Calculated properties

CoPSe (P21/c)
functional: LDA
remark: doubtful: it includes the strain energy of another functional's geometry
formation energy: -0.60 eV/atom

C2H6IN (Pbca)
functional: optB88-vdW
formation energy: -0.08 eV/atom

LaNiSi (I4_1md)
functional: HISS
calculated band gap: 0.00 eV
observed: band gap = 0 eV (a metal, no gap)

MgAl2TiO6 (P-3m1)
functional: SevenNet-0 (machine-learned potential)
shear modulus (Hill average): 34.58 GPa
Young's modulus (Hill average): 86.07 GPa
elastic constant C11: 258.4 GPa
elastic constant C12: 98.63 GPa
elastic constant C13: 10.24 GPa
elastic constant C33: 26.88 GPa

V3CP (Cmcm), +1% biaxial strain in the (001) plane
functional: LDA
density of states within about 0.2 eV of the Fermi level: 0.755 states/eV per atom

ordered Hf0.5Ti0.5S1.5Se0.5 (Cm)
functional: evGW@r²SCAN
calculated smallest direct gap: 1.439 eV

Ca2ScSbO6 (Fm-3m)
functional: HSE
volume: 12.7 Å³/atom

CrPt12Sn3 (P4/mmm)
functional: PBEsol+DMFT
largest lasting moment of a d shell in the paramagnet: 3.669 μB
largest instantaneous moment of a d shell: 3.871 μB